DFT results

formula	symmetry	system	functional	remark	average electron effective mass [m₀]
orthorhombic mercury(I) tellurite	Pma2, no. 28	-	r²SCAN+D3(BJ)	-	0.65
Sr2SnGeF8	P4mm	-	r²SCAN+rVV10	-	0.71
Cs5Cl3Br2	Immm	-	optB88-vdW	-	0.37
Mo2S3Se	-	2D sheet, +2% biaxial strain in its plane	PBEsol	-	0.42
orthorhombic PdBaS2	Imma, no. 74	-	r²SCAN	-	0.41
rhombohedral Al2In3Sc2N7	R3m, no. 160	-	r²SCAN	-	0.58
orthorhombic AlIn2P2As	Imm2, no. 44	-	PBEsol	-	0.08
trigonal Al4YBN6	P3m1, no. 156	-	revPBE	doubtful	0.44
tetragonal BiNa3O4	I-42m, no. 121	-	r²SCAN	-	0.53
monoclinic GaAgSSe	C2, no. 5	C2 order	PBE	-	0.08
monoclinic MoVTaO8	Cm, no. 8	at 7.5 GPa	PBEsol	-	1.07
trigonal ZnMgSSe	P3m1, no. 156	+2% biaxial strain in the (0001) plane	PBE	-	0.20